[TM] W2SeTe3, Mo substituting for W (next to 2 Se and 4 Te) in a sheet, 1 in 12 (remark: doubtful): ionisation energy = 5.0 eV
[GGA-PBEsol] orthorhombic ZrP2O7 (zirconium pyrophosphate) [#58], (0 0 1) facet, film 10.9 angstroms in thickness: ionisation energy = 8.1 eV
[HISS+SOC] wolframite-type gallium niobate, (0 0 1) facet, film 4.9 angstroms in thickness: ionisation energy = 8.8 eV
[LDA] orthorhombic PbCN2 (lead cyanamide) [#62], nanosheet, 1 monolayer: ionisation energy = 4.5 eV